InGaN2 in Cm, (010) surface, 10.1 Å film by HSE06@PBE → electron affinity 4.4 eV
Pd in Fm-3m, neutral N interstitial, 27-atom cell by PW91 (remark: doubtful) → density of states within about 0.4 eV of the Fermi level 1.324 states/eV per atom
ordered In0.5Ga0.5As in #156, (11-20) surface, slab thickness = 6.3 Å by r²SCAN+D4 → calculated band gap 1.1 eV [experiment: bulk In0.5Ga0.5As (alloy, F-43m): band gap = 0.75 eV]
CaNi4PbSi2 in P-6m2, Fe substituting for Ni (7-fold site), 1 in 16 by PET-OMat-S (machine-learned potential) → substitution energy 0.9 eV
Al2NP in #156 by HSE → calculated smallest direct gap 0.262 eV
BPS4 in #82 by GGA-PBEsol → elastic Debye temperature 415.5 K
ordered InAs0.75Sb0.25 in #8, neutral antisite Sb on the As sublattice (Sb_As) (site 2 of 4), 32-atom simulation cell by DFT-LDA → calculated gap between filled and empty levels 0.000 eV
Zr3Al, (0001) film, thickness of about 10 Å, with substitution of the outermost Zr by Nb by optB88-vdW → work function 4.5 eV
zinc-blende GaN in F-43m, (110) surface, 6.4 Å film by PBEsol+D3(BJ) → ionization potential 5.9 eV [experiment: GaN (P63mc): ionisation energy = 7.5 eV (p-type; sum of electron affinity and band gap)]
L12 Au3Ag, Pb incorporated on the Ag sublattice (Pb_Ag), substitution level 1/8 by r²SCAN → lattice constant a 4.145 Å, mean distance from the doped site to its 12 nearest neighbours 3.002 Å, change in volume per atom 1.841 %
In3Sn in Cm, (010) surface, 5.5 Å film by r²SCAN+D3(BJ)+SOC → density of states within about 0.2 eV of the Fermi level 0.684 states/eV per atom
orthorhombic MgSiN2 in Pna21 by SevenNet-l3i5 (machine-learned potential) → volume 11 Å³/atom